Computed values

## SnInCl3 (space group Pna2_1, No. 33)
HSEsol results
calculated minimum direct energy gap: 3.32 eV
bandgap calculated with spin–orbit coupling (SOC): 3.17 eV
theoretical density: 3.52 g/cm^3
energy above the lowest-energy combination of other phases: 73 meV/atom